Computed values

* tetragonal ScSeF (P4/nmm): SCAN (remark: doubtful: it includes the strain energy of another functional's geometry) E_form -2.84 eV atom⁻¹
* tetragonal TiZrBa2N4 (I-4): DFT (r2SCAN) E_form -1.45 eV atom⁻¹
* ScGe2SbSe2S3 (Cm): PET-OMat-S (machine-learned potential) E_form -0.64 eV atom⁻¹
* cubic PtHfBa2O6 (Fm-3m): r²SCAN+D3(BJ)-ATM E_form -2.74 eV atom⁻¹
* Rb2InLaS4 (P2/m): DFT-PBEsol E_form -1.37 eV atom⁻¹
* monoclinic CaSr3Ba2O6 (C2/m): DFT (r2SCAN) E_form -2.89 eV atom⁻¹
* hexagonal PtCaGe (P6_3/mmc): DFT-PBEsol E_form -0.86 eV atom⁻¹
* Ba2MgRh (R3m): SCAN E_form -0.25 eV atom⁻¹
* tetragonal GaScN2 (P4/nmm): DFT-PBEsol E_form -1.11 eV atom⁻¹
* ZrPbO4 (I41md): hybrid DFT (HSE06) E_form -2.11 eV atom⁻¹
* tetragonal GaIrLaN (P4/nmm): DFT (LDA) E_form -0.97 eV atom⁻¹
* trigonal W3Ta2Hf (P-3m1): DFT-PBEsol E_form 0.03 eV atom⁻¹